Within r²SCAN+rVV10, polar Pca2₁ ZrO$_2$ containing Ho on 18.8% of cation sites together with compensating O-site vacancies on 4.69% of O sites (zero external stress, random alloy modelled by one Zr$_{26}$Ho$_6$O$_{61}$ SQS) (remark: the polar phase is strongly distorted; a more distorted form of the stress-free polar phase is lower) is found to have a volume per cation site of 34.69 Å³ and a d$_{polar}$, anion average, referenced to fluorite sites of 0.179 angstrom.

Mg on the Ga site adjacent to antisite Ga on the As sublattice in ZB gallium arsenide (ground-state structure at each charge state q) was studied in r²SCAN, where its acceptor ionization energy (-1/0) equals 0.14 eV, its pressure derivative of the (0/-1) level position above the valence-band maximum equals -6 meV/GPa and its pressure coefficient of E$_C$ − ε(0/-1) equals 117 meV/GPa.

Within PBEsol ΔSCF on HSE06 geometries, a Si atom (bonded to 1 F at 1.60 Å, 1 O at 1.62 Å and 2 Si at 2.33 to 2.34 Å; bonded to the added F; 0.5 Å into the Si from the Si/SiO2 interface at the channel's lower face) at a Si dangling bond (backed by two Si and one O) with added F (charge 0; 0.1 Å into the amorphous SiO2 from the Si/SiO2 interface at the channel's lower face) in a stack of HfO$_2$/SiO$_2$ gate stack on Si(001) (remark: atoms' shifts narrowly missed their lab check; one small model of the interface; the frozen core made Si's shifts 12% too large in test molecules) is found to have a Si 2p XPS chemical shift from the mean binding energy inside the defect-free silicon of 1.72 eV, a Si 2p core-level shift in the initial-state approximation, relative to the average for atoms inside the silicon in the absence of the defect of 0.96 eV and a ΔBE(Si 2p), final-state term, w.r.t. mean line inside defect-free Si of 0.76 eV.

The reaction O-AlMe(OiPr)* + NH3 → O-AlMe(NH2)* + iPrOH (co-reactant's ligand exchange; following O-H* + AlMe2(OiPr) → O-AlMe(OiPr)* + CH4; the grafted Al is bonded to one O and one OH of the surface) on (101)-oriented alpha-cristobalite SiO$_2$ with a silanol number of 4.9 OH/nm2 (all single silanols) (1.63 nm² supercell) was studied in transition-state theory on HSE06-D3(BJ)//r²SCAN+rVV10 with a ωB97M-V cluster correction (remark: r2SCAN+rVV10 missed its lab check on barriers), where its log10 k for the surface reaction of the adsorbed reactant (k in s⁻¹, 300 °C) equals 6.4 and its log10 k for the surface reaction of the adsorbed reactant (k in s⁻¹, 400 °C) equals 7.2.